Calculated properties

Compound; Space group; Method; Remark; Result
Ca2BiF2(102) surface; I4/mmm, No. 139; r2SCAN; on (102), next to Bi and Ca; "dissociation barrier of adsorbed H2 (r2SCAN) 0.79 eV; r²SCAN barrier height Eb for dissociative chemisorption of gaseous H2 0.708 eV; final-state energy for H2 dissociation onto adjacent sites (r2SCAN) 0.64 eV; r2SCAN transition-state energy for H2 dissociation 0.71 eV"
Y4Ge3(211) surface; I-43d, No. 220; r2SCAN; on the first side of (211), next to Ge and Y; "dissociation barrier of adsorbed H2 (r2SCAN) 0.14 eV; final-state energy for H2 dissociation onto adjacent sites (r2SCAN) -0.41 eV; r2SCAN transition-state energy for H2 dissociation -0.03 eV"